Calculated properties

| compound | symmetry | theory | net magnetic moment [μB/atom] |
|---|---|---|---|
| Sr3O5C | I4/mcm | r2SCAN | 0.00 |